Simulation summary

Calculations on Y6LuGaO (F-43m, #216) with SevenNet-l3i5 (machine-learned potential) yield a Voigt–Reuss–Hill shear modulus of 12.62 GPa, a VRH Young's modulus of 34.47 GPa, an ω_max(Γ) of the simulation cell of 299.3 cm⁻¹, an Y6Ga2O–Y6Lu2O mixing energy (Fm-3m endmembers as reference) of 39.86 meV/atom, a ν (Hill average) of 0.366 and a longitudinal wave speed cL in a polycrystal of 3.222 km/s.
With GGA-PBEsol, we obtain for TiNb2Sn (F-43m, #216) a Voigt–Reuss–Hill shear modulus of 31.00 GPa, a VRH Young's modulus of 87.40 GPa, an elastic stiffness c11 of 179.7 GPa, an elastic stiffness c12 of 152.6 GPa, an elastic stiffness c44 of 53.46 GPa and a ν (Hill average) of 0.410.
With Hartree-Fock, we obtain for Al2Si2SO5 (Cm) a Voigt–Reuss–Hill shear modulus of 96.68 GPa, a VRH Young's modulus of 240.9 GPa, an ω_max(Γ) of the simulation cell of 966.3 cm⁻¹, an AlSiO3–AlSiS3 mixing energy (P-31m endmembers as reference) of 109.4 meV/atom, a ν (Hill average) of 0.246 and a longitudinal wave speed cL in a polycrystal of 9.549 km/s.
Calculations on LaH2I (P-3m1, #164) with rVV10 yield a Voigt–Reuss–Hill shear modulus of 19.59 GPa, a VRH Young's modulus of 49.48 GPa, an elastic stiffness c11 of 96.39 GPa and an elastic stiffness c12 of 27.16 GPa.
With MACE-MPA-0 (machine-learned potential), we obtain for Ni3AuSn6 (R-3m, #166) a Voigt–Reuss–Hill shear modulus of 32.03 GPa, a VRH Young's modulus of 84.98 GPa, an elastic stiffness c11 of 120.9 GPa, an elastic stiffness c12 of 60.33 GPa, an elastic stiffness c13 of 61.46 GPa and an elastic stiffness c33 of 126.2 GPa.
With PET-OMat-S+D3(BJ) (machine-learned potential), we obtain for BiSbSe3 (Pmn21) a Voigt–Reuss–Hill shear modulus of 15.83 GPa, a VRH Young's modulus of 40.90 GPa and a ν (Hill average) of 0.292.
With HSE, we obtain for CaAsP2 (P-1, #2) a Voigt–Reuss–Hill shear modulus of 31.47 GPa, a VRH Young's modulus of 78.66 GPa, a ν (Hill average) of 0.250, a longitudinal wave speed cL in a polycrystal of 5.253 km/s, a vt (polycrystal) of 3.034 km/s and a Debye temperature from elastic constants of 360.7 K.
With PET-OMat-S (machine-learned potential), we obtain for Ta8AgAu3 (P1, #1) a Voigt–Reuss–Hill shear modulus of 47.30 GPa, a VRH Young's modulus of 129.6 GPa, an ω_max(Γ) of the simulation cell of 171.7 cm⁻¹, a Ta2Au–Ta2Ag mixing energy (C2/m endmembers as reference) of -1.547 meV/atom, a ν (Hill average) of 0.370 and a longitudinal wave speed cL in a polycrystal of 3.730 km/s.
With PET-MAD-S 1.6 (machine-learned potential), we obtain for Ta4Nb3VW4Mo4 (Amm2, #38) a Voigt–Reuss–Hill shear modulus of 65.49 GPa, a VRH Young's modulus of 174.4 GPa, an ω_max(Γ) of the simulation cell of 226.5 cm⁻¹, a TaNbWMo–TaVWMo mixing energy (Cmmm endmembers as reference) of 9.036 meV/atom, a ν (Hill average) of 0.332 and a longitudinal wave speed cL in a polycrystal of 4.372 km/s.
Calculations on CsRbNbI6 (F-43m, #216) with PET-OMAD-S (machine-learned potential) yield a Voigt–Reuss–Hill shear modulus of 6.95 GPa, a VRH Young's modulus of 17.77 GPa, an ω_max(Γ) of the simulation cell of 183.6 cm⁻¹, a ν (Hill average) of 0.277, a longitudinal wave speed cL in a polycrystal of 2.126 km/s and a vt (polycrystal) of 1.180 km/s.
With PET-MAD-S 1.6 (machine-learned potential), we obtain for Mg7ScRh2Ag6 (I4mm, #107) a Voigt–Reuss–Hill shear modulus of 37.80 GPa, a VRH Young's modulus of 97.59 GPa, an ω_max(Γ) of the simulation cell of 311.0 cm⁻¹, a Sc4RhAg3–Mg4RhAg3 mixing energy (P4/mmm endmembers as reference) of -33.15 meV/atom, a ν (Hill average) of 0.291 and a longitudinal wave speed cL in a polycrystal of 4.468 km/s.
With MACE-MPA-0+D3(BJ) (machine-learned potential), we obtain for ordered MgAl1.5Ga0.5Te4 (C2, #5) a Voigt–Reuss–Hill shear modulus of 15.68 GPa, a VRH Young's modulus of 41.03 GPa, an ω_max(Γ) of the simulation cell of 325.1 cm⁻¹, a MgGa2Te4–MgAl2Te4 mixing energy (I-4 endmembers as reference) of 0.400 meV/atom, a ν (Hill average) of 0.308 and a longitudinal wave speed cL in a polycrystal of 3.534 km/s.
Calculations on Ni2Al5 (C2/c) with PET-OMat-S (machine-learned potential) yield a Voigt–Reuss–Hill shear modulus of 44.87 GPa, a VRH Young's modulus of 118.3 GPa, a ν (Hill average) of 0.318, a longitudinal wave speed cL in a polycrystal of 6.375 km/s, a vt (polycrystal) of 3.294 km/s and a Debye temperature from elastic constants of 450.5 K.
With PET-OMat-S (machine-learned potential), we obtain for AgHg2GaS4 (I-42m, #121) a Voigt–Reuss–Hill shear modulus of 17.83 GPa, a VRH Young's modulus of 48.15 GPa, an elastic stiffness c11 of 68.23 GPa, an elastic stiffness c12 of 47.21 GPa, an elastic stiffness c13 of 46.77 GPa and an elastic stiffness c33 of 65.81 GPa.
Calculations on Pt5Sn2 (P4/mmm, #123) with PET-OMat-S (machine-learned potential) yield a Voigt–Reuss–Hill shear modulus of 56.21 GPa, a VRH Young's modulus of 151.9 GPa, an elastic stiffness c11 of 223.7 GPa, an elastic stiffness c12 of 144.7 GPa, an elastic stiffness c13 of 142.8 GPa and an elastic stiffness c33 of 221.2 GPa.
With PET-MAD-S 1.6 (machine-learned potential), we obtain for PbNbF6 (Fm-3m, #225) a Voigt–Reuss–Hill shear modulus of 10.98 GPa, a VRH Young's modulus of 30.83 GPa, an elastic stiffness c11 of 124.2 GPa, an elastic stiffness c12 of 18.03 GPa, an elastic stiffness c44 of 0.32 GPa and a ν (Hill average) of 0.404.